Within r²SCAN, tetragonal O32Sc23V (P4/mmm, no. 123) is found to have a mass per unit volume of 4.15 g/cm3, a decomposition energy ΔE_d (compound minus competing phases) of 251 meV per atom, a crystal binding energy relative to isolated atoms of 6.78 eV/atom and an electronic density of states at the Fermi level N(E_F) of 0.17 per eV per atom.